Q: What does ωB97X-D3(BJ) give for gaseous SiF2BrI⁻ (doublet, anion of: bromodifluoroiodosilane)?
A: The energy of zero-point vibrations is 0.190 eV, the min. harmonic vib. freq. is 78 1/cm and the highest vibrational frequency in the harmonic approximation is 844 1/cm.